Computed values

PBEsol ΔSCF on r2SCAN+rVV10 geometries run on HfO2(001) (monoclinic, fluorinated, bridging F: 7.6 nm⁻²), F atom (in F5Mo; bonded to Mo; F-Mo 1.85 Å) of reacted MoF6 (split into F5Mo (on Hf and O) and F (on Hf)), areal coverage of 0.95 per square nanometer (remark: its lab check passed, but had no case like this; one of several forms of this termination; the surface is metastable, as it has a lower form; other products may be lower; less sure, as electrons probably drifted into a level that the hole pulls down) finished: core-level F 1s binding energy (from the vacuum level of the adsorbate-free surface, calibrated to one measured line) = 690.86 eV